Task: estimate the HSE06 on r2SCAN geometries result for an In atom (bonded to 5 O; to 6 O without the defect; 2.36 Å from the defect) at an O vacancy (charge +2; the missing O was bonded to 4 In; nearest metals In at 2.0 Å, In at 2.3 Å, In at 2.3 Å, In at 2.4 Å and Ga at 3.8 Å) in amorphous phase of In-Ga-Zn-O with 2:3:1 cation stoichiometry (remark: such values missed their lab check, which had only other elements; a learned potential made the glass; includes a lasting rearrangement of the glass).
Answer: quadrupole coupling C_Q of ¹¹⁵In -201 MHz

Q: What does DFT (r2SCAN) give for cleavage along the (100) plane of TiSi₂ [Cmcm, #63] (C49 phase with a < c < b, cleaved so that one atomic plane's atoms go partly to each side, leaving 1 Ti and 1 Si per cell on top of one surface and 1 Ti and 3 Si per cell on the other) (remark: this cut was chosen for its relaxed work, and a flat one may break fewer bonds)?
A: The density of broken bonds is 41.5 per nm².

Task: estimate the harmonic transition-state theory on r2SCAN+rVV10//rev-vdW-DF2 result for the reaction Mo(NH3)Cl3* → Mo(HCl)(NH2)Cl2* on Mo/N-terminated β-Mo2N(001) (remark: the same calculation in rev-vdW-DF2 missed its lab check on barriers; the barrier may be far too high, as the path may not begin at the reactant's lowest pose; only an estimate, as no saddle converged).
Answer: log10 of the forward rate constant in s⁻¹ (200 °C) -3.7, log10 of the forward rate constant in s⁻¹ (300 °C) -0.8, log10 of the forward rate constant in s⁻¹ (400 °C) 1.2 and log10 of the backward rate constant in s⁻¹ (300 °C) 10.0

Q: What does PBEsol ΔSCF on r2SCAN+rVV10 geometries give for an O atom (in C2H8NOTi; bonded to H and Ti) of the adsorbed product of the step (O)2Ti(NMe2)2* + H2O → (O)2Ti(NMe2)(OH)* + HNMe2 (earlier: Ti(NMe2)4 binds at O-H and loses NMe2 as HNMe2, then the grafted group loses NMe2 as HNMe2 to another O-H) on hydroxylated anatase TiO2(001), with 4.7 terminal OH per nm² (coverage 0.78 per nm²) (remark: its lab check passed, but had no case like this; the real surface's full reconstruction is left out; one NMe2 had taken a further hydrogen beforehand, which the equation doesn't show; the product may have lower forms)?
A: The core-level O 1s binding energy (from the vacuum level of the adsorbate-free surface, calibrated to one measured line) is 537.54 eV and the core-level O 1s binding-energy shift (relative to the substrate's own line) is 1.85 eV.

Task: estimate the r2SCAN with semicore states result for a Zn atom (bonded to 3 O at 1.91 to 1.93 Å) in amorphous indium-zinc oxide (1:2 In:Zn) (melt-quench model no. 4, without defects) (remark: such values missed their lab check; a learned potential made the glass).
Answer: quadrupole coupling C_Q of ⁶⁷Zn 47.5 MHz

Task: estimate the DFT (r2SCAN) result for antisite boron on the nitrogen sublattice in h-BN [P6₃/mmc, #194] (overall spin moment 1 μB when the defect charge is +1, 0 μB when it is 0) (remark: from an extrapolated curve; such values missed their lab check).
Answer: relaxation energy (charge +1, from the geometry of charge 0) 0.63 eV

Task: estimate the optB88-vdW//rev-vdW-DF2 result for the decomposition of adsorbed Al(CH₃CH(CH₂)CH₃)F to surface-bound Al(CH₃CH(CH₂)CH₃) and an adsorbed fluorine atom on the Al/Ru-terminated (110) surface of RuAl (remark: this method puts whole depositions too far uphill).
Answer: reaction energy (each species adsorbed separately) 0.49 eV

Task: estimate the optB86b-vdW on r2SCAN geometries result for Na solute in HfB₂ [P6/mmm, #191] (chemical potentials bounded by the elemental phases or spontaneous vacancy formation, competing compounds not considered) (remark: not checked against measurements; may not be converged with the cell's size; this route is in doubt).
Answer: equilibrium activation energy of diffusion as an interstitial, from its most stable site (Hf-rich) 9.13 eV and equilibrium activation energy of diffusion as an interstitial, from its most stable site (B-rich) 12.26 eV

Task: estimate the PBEsol on rescaled r2SCAN geometries result for a single Br atom inserted into amorphous TiSi (in one cell, at the highest saddle of the easiest endless path, with nearby atoms Ti 2.43, Si 2.53, Ti 2.64, Si 2.68, Ti 2.79, Ti 2.80, Ti 2.82 Å away, without zero-point energy) (remark: not checked against measurements; for H in metallic glasses such barriers are mostly above the measured ones; a learned potential made the glass).
Answer: activation energy of permeation (per atom, from Br2 gas) 3.19 eV

Q: What does DFT (r2SCAN) give for Ir diffusion along the coincidence interface of Rh(111) with Ti-terminated TiN(111) (matched at 16:13 surface cells, rotated by 13.9°, TiN strained by -0.4% and -0.4%) (remark: this method missed its lab check; an idealized interface; metastable, as the host can rebuild around the defect)?
A: The activation energy including any defect formation (along [-101]) is 3.40 eV, the activation energy including any defect formation (along [1-21]) is 3.40 eV, the activation energy in the easiest direction minus the bulk's is -0.67 eV and the activation energy in the easiest direction minus the bulk's, plus the segregation energy is -0.73 eV.

Q: What does transition-state theory on PBEsol with r2SCAN+rVV10's prefactor give for an isolated Ag adatom on Au(111) under 1.5% biaxial compressive strain (remark: not checked against measurements; only a scale, as the barrier is under 3 kT)?
A: The rate per path of hopping in the easiest direction (100 °C) is 1.1e+11 s⁻¹, the rate per path of hopping in the easiest direction (250 °C) is 2.2e+11 s⁻¹ and the rate per path of hopping in the easiest direction (400 °C) is 3.4e+11 s⁻¹.

Q: What does hybrid DFT (HSE06) give for a bismuth dopant on an aluminum site in ordered AlSb₀.₅As₀.₅ [P4̄m2, #115] (ordered structure, atoms exchanged with the bulk elements) (remark: not checked against measurements)?
A: The formation energy with Fermi level in mid gap is 2.11 eV, the most stable charge with Fermi level in mid gap is 0.00 e, the formation energy with Fermi level at valence band top (charge +2) is 1.38 eV, the formation energy with Fermi level at valence band top (charge +1) is 1.53 eV and the formation energy with Fermi level at valence band top (charge 0) is 2.11 eV.

Q: What does DD-r2SCAN give for Nb on Hf's site next to Si on Hf's site in monoclinic HfO2 [P21/c] (net spin 1 μB at charge -2 and 2 μB at charge -3) (remark: may be a broken-symmetry spin state; the pair isn't bound at some charges; such values missed their lab check)?
A: The vertical photoionization energy (electron release from charge -3) is 1.87 eV.

Q: What does r2SCAN+rVV10 give for the band of the torsion of OH bonded to Si (mixed with the bend of OH bonded to Hf and Zr; one mode per cell) at the reacting site after the step Zr-O-H* + HfCl4 → Zr-O-HfCl3* + HCl (earlier: ZrCl4 binds at O-H and loses Cl as HCl, then H2O replaces the grafted group's Cl with OH, releasing HCl (three times)) on α-cristobalite SiO₂(101) with a single-silanol density of 4.9 nm⁻² (1.6 nm² per periodic cell) (remark: the product may have lower forms; less sure, as it couples to atoms that were held)?
A: The share of the named motion in the band is 49 %.

Q: What does transition-state theory on rev-vdW-DF2 on r2SCAN+rVV10 geometries give for one Cl2 molecule in a-GeS₂ (remark: not checked against measurements; a learned potential made the glass; may hold only below about 10^3 Pa; for the intact gas, which may also react with the glass; uncertain by an order of magnitude or more; a real film may be far more permeable; in some cells the gas reacts beyond the saddle, or the barrier is only a lower bound for its path, or one of the path's saddles is unconfirmed, so the barrier may be too low)?
A: The log10 of the permeability in mol/(m s Pa) (dilute gas, 25 °C, median over 5 cells) is -25.8.

Q: What does LAK on r2SCAN geometries give for an O atom (bonded to 2 Ga and 1 Zn at 1.82 to 2.06 Å) in amorphous phase of In-Ga-Zn-O with 1:4:1 cation stoichiometry (melt-quench model no. 5, without defects) (remark: such values missed their lab check; a learned potential made the glass)?
A: The quadrupole coupling C_Q of ¹⁷O is 4.46 MHz.

Task: estimate the DFT (r2SCAN) result for a Ga atom (bonded to 4 O; 3.49 Å from the defect) at an O vacancy (charge +2; the missing O was bonded to 1 Ga and 3 Zn; nearest metals Zn at 2.3 Å, Zn at 2.5 Å, Zn at 2.6 Å, Ga at 2.8 Å and Zn at 3.2 Å) in amorphous In-Ga-Zn oxide (In:Ga:Zn = 1:3:6) (remark: such values missed their lab check; a learned potential made the glass; includes a lasting rearrangement of the glass).
Answer: quadrupole coupling C_Q of ⁷¹Ga 19.9 MHz and field-gradient asymmetry η 0.28

Q: What does DFT (r2SCAN) give for an O vacancy with added NH near the interface of SiO2 on the polar faces of 4H-SiC (model 3) (0.8 Å into the amorphous SiO2 from interface 1, the Si face, (0001), of 4H-SiC against SiO2) (remark: one site in one model; one charge is only metastable; the passivant doesn't stay bonded at the defect; its rebonding leaves an atom further out short of a bond; the same calculation in HSE06 missed its lab check)?
A: The transition level above valence band of 4H-SiC (+1/0) is -1.06 eV, the transition level above valence band of 4H-SiC (0/-1) is 3.19 eV and the transition level above valence band of 4H-SiC (-1/-2) is 2.76 eV.

Q: What does DD-PBE0 on HSE06 geometries give for B on Ga's site next to Fe on Ga's site in wurtzite GaN [P63mc] (charge -1, spin 2, about C1 symmetry, nucleus: Ga with 4 N at 1.91 to 1.97 Å, 3.23 Å from the atom with the most spin, mean of 2 alike) (remark: the isotropic part lacks core polarization)?
A: The isotropic ⁶⁹Ga hyperfine coupling a is 8.23 MHz and the axial ⁶⁹Ga hyperfine coupling b (A∥ = a + 2b) is 0.69 MHz.

Q: What does r2SCAN molecular dynamics give for one impact of a neutral 25 eV O atom on β-phase Si₃N₄(0001), clean and reconstructed (at normal incidence, aim 0.1 Å from the highest Si, passing 0.10 Å from Si 0.6 Å beneath the top and 1.66 Å from N at the top, slab at T = 0 K, depths relative to the highest host atom (positive below, negative above)) (remark: one trajectory, not a mean)?
A: The gain in potential energy (at 28.7 fs) is 10.68 eV, the gain in potential energy (at 39.3 fs) is 15.86 eV, the gain in potential energy (at 49.4 fs) is 16.17 eV, the gain in potential energy (at 90 fs) is 14.89 eV and the gain in potential energy (at 214.1 fs) is 9.26 eV.

Q: What does G0W0@ωB97X-D3(BJ)//ωB97X-D3(BJ) give for gaseous Ru(allyl)Br(CO) (name: (allyl)bromo(carbonyl)ruthenium) (remark: not checked against measurements)?
A: The binding energy of occupied level 7 (counted from the highest, with levels of like energy grouped) is 12.5 eV, the binding energy of occupied level 8 (counted from the highest, with levels of like energy grouped) is 14.3 eV, the binding energy of occupied level 9 (counted from the highest, with levels of like energy grouped) is 14.6 eV, the binding energy of occupied level 10 (counted from the highest, with levels of like energy grouped) is 15.6 eV, the binding energy of occupied level 11 (counted from the highest, with levels of like energy grouped) is 15.7 eV and the binding energy of occupied level 12 (counted from the highest, with levels of like energy grouped) is 15.8 eV.

Task: estimate the optB88-vdW//rev-vdW-DF2 result for SiClI₃* dissociation to SiClI₂* and I* on NiSi(010) with mixed Ni/Si termination (indexed with b < a < c) (remark: the same calculation in rev-vdW-DF2 missed its lab check; it probably has a faster way to split; no saddle, as the path falls straight to the products; a reactant or product has no intact minimum).
Answer: energy of the proposed path's top relative to the gas-phase reactant -1.48 eV

Task: estimate the harmonic transition-state theory on r2SCAN+rVV10//rev-vdW-DF2 result for the breakup of surface-bound Ir(CH₂CHCH₂)₃ into adsorbed Ir(CH₂CHCH₂)₂ and CH₂CHCH₂ fragments on the (111) face of iridium already carrying 3.7 CH₃C per square nanometer (slab cell with a surface area of 1.61 nm²) (remark: the same calculation in rev-vdW-DF2 missed its lab check on clean surfaces' barriers).
Answer: log10 of the forward rate constant in s⁻¹ (200 °C) 2.1, log10 of the forward rate constant in s⁻¹ (300 °C) 4.0, log10 of the forward rate constant in s⁻¹ (400 °C) 5.4, log10 of the backward rate constant in s⁻¹ (300 °C, per site at unit coverages) -21.5 and log10 of the reaction probability per collision from the gas (300 °C, if the layer doesn't block it) -5.1

Q: What does ωB97X-D3(BJ) give for the homogeneous gas reaction in which BBr₃ and AlI₃ swap ligands to yield BBr₂I and AlBrI₂?
A: The B-Br distance (reacting bond in the first reactant) is 1.89 Å, the B-Br Mayer bond order (reacting bond in the first reactant) is 1.38, the Hirshfeld charge on the B in the first reactant is 0.09 e, the Al-I distance (reacting bond in the second reactant) is 2.43 Å, the Al-I Mayer bond order (reacting bond in the second reactant) is 1.29 and the Hirshfeld charge on the Al in the second reactant is 0.35 e.

Q: What does r2SCAN on r2SCAN+rVV10 geometries give for a C atom (in C3H9Si; bonded to 3 H and Si; one of 3 alike) of the adsorbed product of the step SiHMe3 → SiMe3* + H* on adsorbate-free Co (0001) facet (adsorption density 1.19 nm⁻²) (remark: the product may have lower forms)?
A: The Bader charge of C (ground state) is -0.71 e, the Bader charge of C (with the core hole, counting its charge) is -1.38 e and the adsorbate's gain of Bader electrons with the core hole (which overstates the charge transfer) is 0.50.

Q: What does hybrid DFT (HSE06) give for near-interfacial V_O in an amorphous La₂O₃/SiO₂ bilayer, both layers amorphous (2.4 Å into the a-La₂O₃ from interface 1) (remark: one site in one model; the glass itself may hold the carrier; a lower electronic state wasn't relaxed; a broken-symmetry spin state; this method missed its lab check)?
A: The transition level above valence band of amorphous La2O3 (-1/-2) is 4.66 eV.

Task: estimate the rev-vdW-DF2 result for an ordered monolayer of the sulfonic acid C4H10O3S (R-SO3H → RSO3* + ½ H2, R = butyl) on bare Ta(110) (4.35 molecules per nm², 1 per cell) (remark: this kind of calculation missed its lab check; such changes were mostly too negative; its size may be too small, as electrons can leak through the layer).
Answer: change in work function on coating -3.45 eV

Task: estimate the HSE06 on r2SCAN geometries result for a Ga atom (bonded to 5 O; to 6 O without the defect; 3.93 Å from the defect) at an O vacancy (charge 0; the missing O was bonded to 1 Ga and 2 Zn; nearest metals Ga at 1.5 Å, Zn at 1.6 Å, Zn at 2.5 Å, Ga at 3.2 Å and Ga at 3.5 Å) in amorphous gallium-zinc oxide (5:1 Ga:Zn) (remark: such values missed their lab check; a learned potential made the glass).
Answer: quadrupole coupling C_Q of ⁷¹Ga -21.7 MHz

Q: What does hybrid DFT (HSE06) give for B on Si's site with added H near the interface of SiO2 on Si0.75Ge0.25(001) strained to Si (at a depth of 3.5 Å in the Si₀.₇₅Ge₀.₂₅ from interface 1) (remark: one site in one model; one charge is only metastable; its depth differs with its charge; this method missed its lab check)?
A: The transition level above valence band of Si0.75Ge0.25 (-1/-2) is 1.21 eV.

Task: estimate the LAK ΔSCF on r2SCAN geometries result for an O atom (neighbours Zn at 1.92 Å (which has 4 O), In at 2.06 Å (5 O), In at 2.18 Å (5 O), In at 2.59 Å (4 O); 3.6 Å from the defect) at an O vacancy (charge 0; the missing O was bonded to 2 In, 1 Ga and 1 Zn; nearest metals In at 1.7 Å, In at 1.9 Å, Zn at 2.6 Å, Ga at 3.2 Å and Ga at 3.3 Å) in amorphous In-Ga-Zn oxide (In:Ga:Zn = 5:1:3) (remark: not checked against measurements; a learned potential made the glass).
Answer: core-level O 1s binding-energy shift (relative to its element's mean in the defect-free film) -0.45 eV

Task: estimate the RPBE on rescaled r2SCAN geometries result for a freestanding [110]-oriented nanowire, 0.57 nm in diameter, of OsAl [Pm3̄m, #221] (8 atoms per unit cell, composition Al₄Os₄) (remark: partly reconstructed from the ideal cut).
Answer: density of states at the Fermi level (broadened, with the Fermi level inside its gap) 0.263 states/(eV atom)

Q: What does optB88-vdW//rev-vdW-DF2 give for the reaction N2H4* → NH2NH* + H* on Mo(321) precovered with 3.0 (CH3)3CN per nm² (1.67 nm² cell) (remark: the same calculation in rev-vdW-DF2 missed its lab check on clean surfaces' barriers; the layer has a lower arrangement that the search missed; the search may have missed a lower arrangement of the layer)?
A: The activation barrier from the adsorbed reactant is 0.62 eV.